DFT results

When CaMgFe2O5 in Cmcm, #63 is calculated with r²SCAN+U, the bulk modulus is 172 GPa.